Computed values

| crystal | functional | remark | nearest-neighbour F_ads–Al_surf distance [Å] | d_max(Al-C) within the adsorbate [Å] | C-H bond length of the adsorbed species [Å] | Al-Cl bond length of the adsorbed species [Å] | Al-F bond length of the adsorbed species [Å] |
|---|---|---|---|---|---|---|---|
| Al(CH3)2ClF on Al/Ru-terminated RuAl(110) | rev-vdW-DF2 | an adsorbate has partly split | 2.00 | 2.38 | 1.19 | 2.83 | 1.81 |